DFT results

crystal, symmetry, system, method, remark, result
Sc2Pt3Si2, Pbam, "(010) surface plane, 8.7 Å slab", GGA-PBEsol, -, γ_surf 2.0 J/m2
AlScO3, C2/m, -, GGA-PBEsol, doubtful, direction-averaged hole mass m_h (harmonic mean) 2.232 m_0
Al2SeS, -, sheet, HSE, -, computed max. energy gap near E_F 2.844 eV; computed HOMO-LUMO energy gap ΔE_HL 2.844 eV
chalcopyrite AgGaS2, -, "(110) surface plane, 10.0 Å slab", PBE+D3(BJ), -, E_vac − E_VBM 5.8 eV
CdZn3O4, P3m1, "(11-20) surface, 6.7 Å film", PBEsol+D3, -, E_vac − E_VBM 5.8 eV
CaSO4, F-43m, "(110) surface plane, 9.0 Å slab", r²SCAN, doubtful: it includes the strain energy of another functional's geometry, γ_surf 0.4 J/m2
InAlAsSb, P2221, -, GGA-PBE, -, lattice constant a 6.184 angstrom; lattice constant b 6.197 angstrom; unit-cell parameter c 6.175 angstrom
TaNbMo2Al12, Pmmm, "neutral Al vacancy (site 3 of 6), 32-atom cell", r²SCAN, -, average outward displacement of the defect's nearest neighbors -0.053 angstrom; maximum host-atom displacement 0.138 angstrom
GdYN2, P4/mmm, -, SevenNet-0 (machine-learned potential), -, volume per atom 15 Å³/atom
TaTiO4, Cmmm, "(010) surface plane, 6.8 Å slab", LDA, -, largest single-site spin moment (m_max) 0.637 μB
B8 MgTe, -, "selenium substitutional on tellurium, 1 of 24 replaced", r²SCAN, -, energy of substitution -0.7 eV
NaBiSe2, R3m, "(11-20) surface, 7.4 Å film", HSE06@PBE, -, computed minimum vertical band gap 2.159 eV
BiSbTe3, P2/m, -, HSE, -, computed E_g 0.4 eV
potarite (PdHg), P4/mmm, "(110) surface plane, 12.7 Å slab", LDA, -, workfunction 4.9 eV
SrCa3O4, C2/m, "(010) surface, 6.9 Å film", HSE06@PBE, -, computed minimum vertical band gap 3.534 eV
Na2MnCl4, Pbam, -, GGA-PBEsol, -, largest single-site spin moment (m_max) 4.298 μB